First-principles data

[a photodiode's simulation (drift-diffusion, with HSE06's gap and AMSET on r2SCAN's bands)] magnesium hafnium oxide (MgHfO3) (R3c, No. 161) (remark: for evenly absorbed light, since the calculation absorbs none): photodiode f_3dB = 2.51 GHz, saturation current density J_sat = 1581.7 A/cm²
[r2SCAN+U with independent particles and HSE06's gap, at 589 nm] Ca2V3O8 (C2/m), gap: HSE06, wavelength: 589, thickness: 50: refractive index at 589 nm (for photon energies below the direct gap) = 2.22, refractive-index anisotropy Δn at 589 nm (when below the direct energy gap) = 0.413